Calculated properties

β-Si3N4 (0001) surface with NH2 and NH densities of 6.0 and 6.0 nm⁻², respectively, reaction N-AlMeCl* + NH3 → N-AlCl(NH2)* + CH4 (co-reactant's ligand exchange; following N-H* + AlMe2Cl → N-AlMeCl* + CH4; the grafted Al is bonded to one N and two NH2 of the surface), 1.50 nm² cell / transition-state theory on ωB97M-V//r2SCAN+rVV10 (remark: r2SCAN+rVV10 missed its lab check on barriers) / log10 of the rate constant of crossing the barrier in s⁻¹ (from the adsorbed state, 300 °C) -0.5 / log10 of the rate constant of crossing the barrier in s⁻¹ (from the adsorbed state, 400 °C) 1.4
amorphous SiO2 with 4.1 OH groups per square nanometer, reaction O-H* + SiH4 → O-SiH3* + H2 (first ligand exchange), 1.45 nm² cell / transition-state theory on rev-vdW-DF2//r2SCAN+rVV10 (remark: r2SCAN+rVV10 missed its lab check on barriers; one patch of a glass that a learned potential made) / log10 of the rate constant of crossing the barrier in s⁻¹ (from the adsorbed state, 300 °C) -0.7 / log10 of the rate constant of crossing the barrier in s⁻¹ (from the adsorbed state, 400 °C) 1.0
pristine α-Al2O3(0001), ligand transfer O* + BBr3 → O-BBr2* + Br*, which hands Br to a top Al atom (originally bonded to 3 O), 1.37 nm² cell / transition-state theory on HSE06-D3(BJ)//r2SCAN+rVV10 (remark: not checked against measurements) / log10 of the rate constant of crossing the barrier in s⁻¹ (from the adsorbed state, 150 °C) 11.1 / log10 of the rate constant of crossing the barrier in s⁻¹ (from the adsorbed state, 250 °C) 11.4 / log10 of the rate constant of crossing the barrier in s⁻¹ (from the adsorbed state, 350 °C) 11.7
clean Si(001) (2×1) with two atomic layers of Ge on top, reaction AsH3(g) → AsH2* + H* (dissociative adsorption) at the two atoms of one dimer (bare Ge and bare Ge), 2.36 nm² cell / transition-state theory on r2SCAN+rVV10 (remark: this method missed its lab check on barriers) / log10 of the rate constant of crossing the barrier in s⁻¹ (from the adsorbed state, 800 °C) 9.0 / log10 of the rate constant of crossing the barrier in s⁻¹ (from the adsorbed state, 1000 °C) 9.6
otherwise H-saturated Si(001)-2×1 with in-plane strain ε∥ = −3.0%, reaction Cl* + H* → HCl(g) (recombinative desorption) at the two atoms of one dimer (Si-Cl and Si-H), 2.22 nm² cell / transition-state theory on HSE06-D3(BJ)//r2SCAN+rVV10 (remark: r2SCAN+rVV10 missed its lab check on barriers; the products lie above the transition state; the saddle may be that of another motion) / log10 of the rate constant of crossing the barrier in s⁻¹ (400 °C) -5.5 / log10 of the rate constant of crossing the barrier in s⁻¹ (600 °C) -0.8 / log10 of the rate constant of crossing the barrier in s⁻¹ (800 °C) 2.1 / log10 of the rate constant of crossing the barrier in s⁻¹ (1000 °C) 4.1
YF3 (010), ligand transfer F* + BCl3 → Cl* + BFCl2, which hands Cl to a top Y atom (originally bonded to 8 F), 1.66 nm² cell / transition-state theory on r2SCAN+rVV10 (remark: this method missed its lab check on barriers; a lower path may exist; the products lie above the transition state; the saddle may be that of another motion) / log10 of the rate constant of crossing the barrier in s⁻¹ (from the adsorbed state, 150 °C) 9.3 / log10 of the rate constant of crossing the barrier in s⁻¹ (from the adsorbed state, 250 °C) 9.9 / log10 of the rate constant of crossing the barrier in s⁻¹ (from the adsorbed state, 350 °C) 10.3
otherwise H-covered 4H-SiC(0001), reaction PH2* → PH* + H* (decomposition of an adsorbed fragment; the group's H moves to a surface Si atom that is two bonds from its site) at two neighbouring top atoms (Si-PH2 and bare Si), 0.98 nm² cell / transition-state theory on rev-vdW-DF2//r2SCAN+rVV10 (remark: r2SCAN+rVV10 missed its lab check on barriers) / log10 of the rate constant of crossing the barrier in s⁻¹ (1100 °C) 11.8 / log10 of the rate constant of crossing the barrier in s⁻¹ (1350 °C) 12.0 / log10 of the rate constant of crossing the barrier in s⁻¹ (1600 °C) 12.1
clean (110) surface of AlAs, reaction Bi (adatom) + As (top layer) → Bi (top layer) + As (adatom) (an adatom's exchange into the top layer), 1.36 nm² cell / transition-state theory on HSE06-D3(BJ)//r2SCAN+rVV10 (remark: not checked against measurements; a lower path may exist) / log10 of the rate constant of crossing the barrier in s⁻¹ (400 °C) -0.5 / log10 of the rate constant of crossing the barrier in s⁻¹ (550 °C) 1.8 / log10 of the rate constant of crossing the barrier in s⁻¹ (700 °C) 3.5
amorphous Si2N2O with 1.7 NH2, 3.4 OH and 3.4 NH per nm², reaction NH2* + H2O2 → OOH* + NH3 (surface group's replacement), 1.18 nm² cell / transition-state theory on r2SCAN+rVV10 (remark: not checked against measurements; its edge-sharing tetrahedra may be unusually reactive; one patch of a glass that a learned potential made) / log10 of the rate constant of crossing the barrier in s⁻¹ (from the adsorbed state, 300 °C) 5.1 / log10 of the rate constant of crossing the barrier in s⁻¹ (from the adsorbed state, 400 °C) 6.0
AlN (0001) surface, 2×2, Al adatoms, otherwise adsorbate-free, reaction N2H4(g) → N2H3* + H* (dissociative adsorption; N2H3 goes to the Al rest atom and H to the Al adatom) at an adatom and the nearest rest atom (bare Al and bare Al), 1.00 nm² cell / transition-state theory on HSE06-D3(BJ)//r2SCAN+rVV10 (remark: r2SCAN+rVV10 missed its lab check on barriers) / log10 of the rate constant of crossing the barrier in s⁻¹ (from the adsorbed state, 1100 °C) 10.9 / log10 of the rate constant of crossing the barrier in s⁻¹ (from the adsorbed state, 1350 °C) 11.4 / log10 of the rate constant of crossing the barrier in s⁻¹ (from the adsorbed state, 1600 °C) 11.7
otherwise H-covered GaN(0001)-2×2 with N adatoms, reaction NH2* + H* → NH3(g) (recombinative desorption) at an adatom and the nearest rest atom (N-H and Ga-NH2), 1.05 nm² cell / transition-state theory on r2SCAN+rVV10 (remark: this method missed its lab check on barriers; the products lie above the transition state) / log10 of the rate constant of crossing the barrier in s⁻¹ (700 °C) 3.3 / log10 of the rate constant of crossing the barrier in s⁻¹ (900 °C) 4.8 / log10 of the rate constant of crossing the barrier in s⁻¹ (1100 °C) 5.9
hydroxylated (001) surface of monoclinic HfO2, bearing 7.6 bridging OH groups per square nanometre, reaction O-H* + AlMe2Cl → O-AlMeCl* + CH4 (first ligand exchange), 1.06 nm² cell / transition-state theory on ωB97M-V//r2SCAN+rVV10 (remark: r2SCAN+rVV10 missed its lab check on barriers) / log10 of the rate constant of crossing the barrier in s⁻¹ (from the adsorbed state, 100 °C) 6.6 / log10 of the rate constant of crossing the barrier in s⁻¹ (from the adsorbed state, 200 °C) 7.9 / log10 of the rate constant of crossing the barrier in s⁻¹ (from the adsorbed state, 300 °C) 8.8 / log10 of the rate constant of crossing the barrier in s⁻¹ (from the adsorbed state, 400 °C) 9.4
hydroxylated bixbyite Y2O3(111) with 3.1 bridging OH/nm², reaction O-H* + HfCl4 → O-HfCl3* + HCl (first ligand exchange), 1.94 nm² cell / transition-state theory on r2SCAN+rVV10 (remark: this method missed its lab check on barriers; a barrierless path may exist; a lower path may exist; the products lie above the transition state; the saddle may be that of another motion) / log10 of the rate constant of crossing the barrier in s⁻¹ (from the adsorbed state, 100 °C) -6.7 / log10 of the rate constant of crossing the barrier in s⁻¹ (from the adsorbed state, 200 °C) -2.4 / log10 of the rate constant of crossing the barrier in s⁻¹ (from the adsorbed state, 300 °C) 0.5 / log10 of the rate constant of crossing the barrier in s⁻¹ (from the adsorbed state, 400 °C) 2.5
otherwise bare GaAs(110), reaction C2H5* → H* + C2H4(g) (β-hydride elimination; the group's β H atom goes to a surface As atom that is bonded to its site) at two bonded surface atoms (Ga-C2H5 and bare As), 1.35 nm² cell / transition-state theory on rev-vdW-DF2//r2SCAN+rVV10 (remark: not checked against measurements) / log10 of the rate constant of crossing the barrier in s⁻¹ (400 °C) 2.1 / log10 of the rate constant of crossing the barrier in s⁻¹ (550 °C) 4.1 / log10 of the rate constant of crossing the barrier in s⁻¹ (700 °C) 5.4
clean ruthenium (0001) surface, reaction SiH2* → SiH* + H* (further dissociation; following SiH4 → SiH3* + H* and then SiH3* → SiH2* + H*; the grafted Si is bonded to three Ru of the surface), 1.01 nm² cell / transition-state theory on rev-vdW-DF2//r2SCAN+rVV10 (remark: not checked against measurements; a ligand had already left the adsorbed group, unlike in the equation; the saddle may be that of another motion; the starting fragment isn't quite the equation's) / log10 of the rate constant of crossing the barrier in s⁻¹ (100 °C) 6.8 / log10 of the rate constant of crossing the barrier in s⁻¹ (200 °C) 8.1 / log10 of the rate constant of crossing the barrier in s⁻¹ (300 °C) 9.0 / log10 of the rate constant of crossing the barrier in s⁻¹ (400 °C) 9.6